DFT results

With GGA-PBEsol, we obtain for the (001) surface of La3GeS2 in Immm (6.3 Å film) a density of states within about 0.2 eV of the Fermi level of 0.514 states/eV per atom.
Calculations on the SrRh2Zn (10-10) surface in R-3m (7.6 Å slab) with GGA-PBEsol yield a density of states within about 0.2 eV of the Fermi level of 1.092 states/eV per atom.
With r²SCAN, we obtain for the neptunium(IV) chloride (1 1 0) surface in I4_1/amd (11.6 Å slab) (remark: doubtful: the cell isn't fully relaxed) an ionization energy of 6.94 eV.
Calculations on the (001) surface of AuSn2 in C2/c (10.7 Å film) with r²SCAN+SOC (remark: doubtful: it includes the strain energy of another functional's geometry) yield a surface energy of 0.53 J/m².
With r²SCAN+rVV10+SOC, we obtain for a freestanding sheet of Zr2Sn3Se10 in C2/m (1 ML) (remark: doubtful: it includes the strain energy of another functional's geometry) a formation energy of -0.80 eV per atom.
Calculations on the BaCdBiF (1 0 0) surface in P4/nmm (4.6 Å slab) with GGA-PBEsol yield a surface energy of 0.47 J/m².
Calculations on SrNb5O8 in P4/m with r²SCAN yield a density of states within about 0.4 eV of the Fermi level of 0.167 states/eV per atom.
With HISS, we obtain for a (010)-oriented slab of Mg2BN2Br (t ≈ 10 Å, outermost B atoms replaced with P) a theoretical band gap of 3.25 eV.
Calculations on GaBP2 in Cmmm with PET-MAD-S 1.6 (machine-learned potential) yield a longitudinal speed of sound in a polycrystal of 7.368 km/s, a transverse speed of sound in a polycrystal of 4.286 km/s and an elastic Debye temperature of 555.8 K.
With rVV10, we obtain for a freestanding sheet of Mg3H4Si2O9 in P31m (2L) (remark: doubtful) a work function of 1.55 eV.
Calculations on ZrNbSn2Te2Se6 in Pm with r²SCAN+D3(BJ) yield a mean distance from Te to its 3 nearest neighbours of 2.915 Å and a mean distance from Se to its 3 nearest neighbours of 2.703 Å.
With PET-OMat-S (machine-learned potential), we obtain for a neutral As vacancy (site 2 of 3) in GaAl5PAs5 in R3 (24-atom cell, from the pure elements) a formation energy of 3.42 eV.
With HSE, we obtain for a neutral S-site vacancy (VS) in a sheet of silicon(II) sulfide (48 atoms/cell) a theoretical widest gap near the Fermi level of 1.055 eV and a theoretical gap between filled and empty levels of 1.055 eV.
With HSE, we obtain for the CaBiO2I (1 0 0) surface in I4mm (6.0 Å slab) an electron affinity of 3.17 eV.
With r²SCAN, we obtain for the (001) surface of WCr in Imma (8.5 Å film) a surface energy of 3.41 J/m².
Calculations on Bi substituting for Pd in Pd3In in Pm-3m (1 in 24) with HSE yield a substitution energy of -0.68 eV.
With HSE06+D3, we obtain for a freestanding sheet of Ga2TeSe in P6_3mc (1 ML) (remark: doubtful) an ionization energy of 5.94 eV.
Calculations on a Zr atom occupying a Lu lattice site (ZrLu) in lutetium polonide in Fm-3m (substituted fraction x = 1/16) with r²SCAN yield a substitution energy of 1.16 eV.
Calculations on a P atom occupying an O lattice site (PO) (next to 1 Cd and 3 Zn) in CdZn4O5 in I-4 (substituted fraction x = 1/15) with HSE yield a theoretical widest gap near the Fermi level of 1.019 eV, a theoretical gap between filled and empty levels of 1.019 eV, a net spin moment of the cell of 1 μB and a largest spin moment on one atom of 0.366 μB.
With HSE, we obtain for KGeF2Cl in P2_1/m a theoretical widest gap near the Fermi level of 4.662 eV and a theoretical gap between filled and empty levels of 4.662 eV.
With HSE, we obtain for a neutral native Ge interstitial (Ge(i)) in Sn4Ge3Si9 in Pm (32-site supercell, all Δμ = 0 relative to the elemental phases) (remark: doubtful: it includes the strain energy of another functional's geometry) a formation energy of 3.75 eV.
With HSE, we obtain for a Sb atom occupying an Y lattice site (SbY) in AlB2-type yttrium diboride (substituted fraction x = 1/18) a density of states within about 0.4 eV of the Fermi level of 0.214 states/eV per atom.
With LDA, we obtain for a Hg atom occupying a Ga lattice site (HgGa) in Ti6Ga2N in P4/mmm (substituted fraction x = 1/8) (remark: doubtful: it includes the strain energy of another functional's geometry) a substitution energy of 0.36 eV.
With LDA, we obtain for Hf6InN in R-3 a density of states within about 0.4 eV of the Fermi level of 0.831 states/eV per atom.
With r²SCAN+D3(BJ)-ATM+SOC, we obtain for the (100) surface of V5Ge in Cmmm (8.2 Å film) a density of states within about 0.2 eV of the Fermi level of 0.926 states/eV per atom.
Calculations on a neutral Pd vacancy in HfPd2Cu in P4/mmm (32-atom cell) with GGA-PBEsol yield a density of states within about 0.4 eV of the Fermi level of 0.353 states/eV per atom.
With r²SCAN+SOC, we obtain for AuSnAs in P3m1 a density of states within about 0.2 eV of the Fermi level of 0.444 states/eV per atom and a mean Fermi velocity of 9.407 10⁵ m/s.
With r²SCAN, we obtain for Zr2Ti2Fe2As3 in Amm2 an elastic Debye temperature of 430.1 K.
Calculations on the MgAgSn (1 1 0) surface in I4/mmm (9.0 Å slab) with GGA-PBEsol yield a density of states within about 0.2 eV of the Fermi level of 0.283 states/eV per atom.
With MS0, we obtain for a neutral Sc-site vacancy (VSc) (site 1 of 2) in Y2Sc3GaN6 in C2/m (36 atoms/cell) (remark: doubtful: the moment doesn't fit the electron count, so bands are partly filled on this k-mesh) a net spin moment of the cell of 2.341 μB and a largest spin moment on one atom of 0.264 μB.
Calculations on an O atom occupying a C lattice site (OC) in dititanium carbide in I4_1/amd (substituted fraction x = 1/8) with r²SCAN yield a lattice constant a of 6.065 Å, a lattice constant c of 8.613 Å, a mean distance from the doped site to its 6 nearest neighbours of 2.100 Å and a change in volume per atom of -1.065 %.
Calculations on NaLiMn2Cl6 in R3 with LDA yield a largest spin moment on one atom of 4.271 μB.